First-principles data

NaSnCl3 (sodium trichlorostannate) (#8) was studied in GGA-PBEsol (remark: without LO-TO splitting), where its highest zone-center phonon equals 200 cm-1.